r²SCAN+rVV10 run on H-terminated Si(110) (apart from the reaction site), band of the bend of SiH bonded to Ge and two Si (2 modes per cell) at the reacting site after the step GeH4(g) → GeH3* + H* (at two bonded surface atoms (bare Ge and bare Ge)), 1.3 nm² supercell (remark: the product may have lower forms) finished: intensity-weighted centroid of the harmonic frequencies = 627 cm-1, harmonic freq. (deuterated, H → D) = 472 cm-1
LAK on r²SCAN geometries run on amorphous oxide with a metal composition of In:Ga:Zn = 2:1:3, Zn atom (bonded to 4 O; 2.99 Å from the defect) at an O vacancy holding one H (charge -1; as H on metal; the missing O was bonded to 2 In, 1 Ga and 1 Zn; nearest metals In at 1.8 Å, In at 2.2 Å, Ga at 2.4 Å, Zn at 2.8 Å and Zn at 3.4 Å) (remark: such values missed their lab check; a learned potential made the glass; it may ionize in a larger cell; metals trap two of the electrons, and in HSE06 such forms are almost never as stable as charge +1; includes a lasting rearrangement of the glass) finished: ⁶⁷Zn NQCC (C_Q) = 24.4 MHz
r²SCAN on r²SCAN+rVV10 geometries run on clean monoclinic ZrO2(-111) slab, Ti atom (bonded to 4 Cl, and to O of the surface) of intact adsorbed TiCl4, surface coverage 0.75 nm⁻² finished: net Bader charge of the titanium atom in the ground state = 2.10 e
r²SCAN+rVV10 run on Hf0.5Zr0.5O2 (polar orthorhombic, No. 29) doped with Sr and Ta on 3.12% and 6.25% of the cation sites respectively, fully relaxed Zr15Hf14Ta2SrO64 supercell, one special quasi-random structure finished: average Born effective charge of Ta = 6.24 e, average Born effective charge of Hf = 5.27 e, average Born effective charge of Zr = 5.33 e, average Born effective charge of Sr = 2.65 e, average Born effective charge of O = -2.64 e